r2SCAN+rVV10 run on tetragonal P42/nmc Hf0.5Zr0.5O2 with Mg substituting 3.12% of the cation sites and charge-compensating vacancies on 1.56% of the O sites, clamped to the polar phase's (111) plane at -1% biaxial strain, in its own lowest orientation, one quasi-random Zr16Hf15MgO63 cell (remark: not checked against measurements; the tetragonal cell is distorted, and is tetragonal only on average) finished: mean optical permittivity = 4.85
ωB97M-V/C-PCM//B3LYP-D4 run on aqueous cleavage of the Si-F bond of Si(OSiH3)(OH)2-F (a cluster model of fluorinated SiO2) by acid hydrolysis with H3O⁺, 3 further explicit waters, etchant at 1 mol/L, associative path (remark: this method missed its lab check; probably too high, as the hydronium must stay beside the bond) finished: Gibbs energy barrier at 25 °C (largest rise from the reactants or any minimum reached first) = 114.0 kJ/mol, log10 of the Eyring rate per bond in s⁻¹ (25 °C, 1 mol/L of etchant) = -7.2
RPBE//rev-vdW-DF2 run on reaction Al(C2H5)3* + ScCp2Cl* → Al(C2H5)3Cl* + ScCp2* on Al/Sc-terminated Al3Sc(111) finished: activation barrier from the separately adsorbed reactants = 0.81 eV
r2SCAN on HSE06 geometries run on elemental silicon, B–vacancy pair (B_{Si}–V_{Si}), charge -1, spin 1, about C3v symmetry, nucleus: Si with 4 Si at 2.36 to 2.37 Å, 2.37 Å from the atom with the most spin, mean of 6 alike (remark: the isotropic part lacks core polarization) finished: isotropic ²⁹Si hyperfine coupling a = -11.5 MHz, axial ²⁹Si hyperfine coupling b (A∥ = a + 2b) = -2.16 MHz
r2SCAN meta-GGA run on a-In–Ga–Zn–O with cation ratio In:Ga:Zn = 2:2:1, O atom (bonded to 2 In and 1 Ga; 3.25 Å from the defect) at interstitial H (charge -1; as a hydroxyl; nearest metals Ga at 2.4 Å, In at 2.6 Å, In at 2.7 Å, In at 3.2 Å and In at 3.2 Å) (remark: not checked against measurements; a learned potential made the glass; metals trap two of the electrons, and in HSE06 such forms are almost never as stable as charge +1; includes a lasting rearrangement of the glass; without the cell's charged background, about 0.2 eV higher per unit of positive charge; with the core hole its sign may differ) finished: initial-state O 1s binding-energy shift (relative to its element's mean in the defect-free film) = -0.45 eV, initial-state O 1s binding-energy shift (relative to the same atom without the defect) = -0.49 eV
r2SCAN meta-GGA run on F on O's site in amorphous In-Ga oxide (In:Ga = 1:5), at an O site originally bonded to Ga at 1.80 Å, Ga at 1.85 Å, Ga at 1.95 Å (remark: a learned potential made the glass; not checked against measurements; one site in one model) finished: transition level below conduction band (+1/-1) = -0.30 eV
r2SCAN meta-GGA run on non-crystalline InGaZnO4 formed by cooling at 3 kelvin per picosecond, O atom (bonded to 1 In, 1 Ga and 1 Zn; 3.99 Å from the defect) at interstitial H (charge -1; as a hydroxyl; nearest metals Ga at 2.2 Å, In at 2.5 Å, Zn at 2.6 Å, Ga at 2.7 Å and Ga at 2.8 Å) (remark: not checked against measurements; a learned potential made the glass; it may ionize in a larger cell; metals trap two of the electrons, and in HSE06 such forms are almost never as stable as charge +1; includes a lasting rearrangement of the glass; without the cell's charged background, about 0.2 eV higher per unit of positive charge; with the core hole its sign may differ) finished: initial-state O 1s binding-energy shift (relative to its element's mean in the defect-free film) = -0.15 eV, initial-state O 1s binding-energy shift (relative to the same atom without the defect) = 0.09 eV
LAK on r2SCAN geometries run on a-In–Ga–Zn–O with cation ratio In:Ga:Zn = 1:2:1, Zn atom (bonded to 5 O at 1.97 to 2.28 Å), defect-free, quenched sample 2 (remark: such values missed their lab check; a learned potential made the glass) finished: quadrupole coupling C_Q of ⁶⁷Zn = 23.0 MHz
ωB97X-D3(BJ) run on intermediate in the gas-phase oxidative addition of H2 to RhH(CO)3 to give RhH3(CO)3, singlet, with both the old and the new bonds finished: H-H distance (bond that the reaction breaks) = 0.84 Å, H-H Mayer bond order (bond that the reaction breaks) = 0.69, Rh-H distance (bond that the reaction forms) = 1.82 Å, Rh-H Mayer bond order (bond that the reaction forms) = 0.31
r2SCAN+rVV10 run on monolayer GeSe in the SnS structure, at -2% strain along the armchair axis with the other axis held, uniform polarization reversal at fixed lattice, at the transition state (remark: not checked against measurements) finished: shortest Ge-Se distance (Ge with 5 neighbors) = 2.48 Å, longest Ge-Se distance (Ge with 5 neighbors) = 3.31 Å
r2SCAN meta-GGA run on Heusler Ni2HfAl (Fm-3m) (remark: not checked against measurements) finished: squared Drude plasma energy = 22.6 eV²
ωB97X-D3(BJ) run on gas-phase reaction Mo(MeCp)(CO)(NO) + Si(OH)2(OSiH3)2 → MoH(OSi(OH)(OSiH3)2)(MeCp)(CO)(NO), second reactant: a molecular model of a geminal silanol; surface modeled: silica finished: activation entropy at 298 K and 1 bar (from separated reactants, singlet path) = -218.6 J/(mol K), zero-point contribution to the activation enthalpy (from separated reactants, singlet path) = -5.7 kJ/mol